Calculated properties

- anatase (TiO₂): r²SCAN+U bulk modulus 198 GPa [experimental value: bulk modulus 190 GPa (anatase, 298 K, isothermal)]